DFT results

- copper pyroarsenate (Cu2As2O7) (C2/m, no. 12), uniaxial strain ∥ [001]: -0.8%: LDA (remark: doubtful: the run may have ended in a false, metastable or unconverged electronic or spin state) net spin moment 0.00 μB per atom
- In7Te10 (R32, no. 155), (0001) biaxial strain, ε = -0.75%: HSE06 calculated energy band gap 1.77 eV
- BeCd2HgS4 (I-42m, no. 121): HSE06 ΔE_f -0.69 eV per atom
- Cd2FeHgTe4 (Pmm2): GGA-PBEsol ΔE_f -0.12 eV per atom
- NbVO5 (P4/nmm, no. 129): HSE06 calculated energy band gap 3.05 eV
- U2NiAgSn2 (P-6m2, no. 187): PET-OMat-S (machine-learned potential) incompressibility 93 GPa
- antifluorite potassium hexabromoiridate(IV): rMGGAC near-Fermi-level density of states (DOS, window half-width ≈ 0.2 eV) 0.962 states/eV per atom
- Ti7W5 (Cmmm, no. 65): r²SCAN near-Fermi-level density of states (DOS, window half-width ≈ 0.4 eV) 1.318 states/eV per atom
- LaScPtCoZn4 (Amm2): HSE06 calculated energy band gap 0.00 eV
- Y3NiIn5 (P-62m, no. 189): PBEsol+DMFT calculated energy band gap 0.00 eV
- Ca4CdPb2 (R-3m, no. 166): N12 lowest q = 0 optical phonon frequency ν_opt (minus sign if imaginary) 48.12 cm^-1
- TiNiB (P-3m1): MACE-MPA-0 (machine-learned potential) lowest q = 0 optical phonon frequency ν_opt (minus sign if imaginary) 88.73 cm^-1
- Pb2CdI6 (P-31m): RS-DDH calculated minimum direct band gap 3.544 eV
- copper zinc germanium sulfide (Cu2ZnGeS4) (Ama2, no. 40): GGA-PBEsol median photon energy of the optical transitions 3.761 eV
- NiAs-type titanium monoselenide: r²SCAN (remark: without LO-TO splitting) highest Γ-point phonon frequency 265 cm^-1
- Ni3Ge4 (R-3m, no. 166): optB88-vdW near-Fermi-level density of states (DOS, window half-width ≈ 0.2 eV) 0.365 states/eV per atom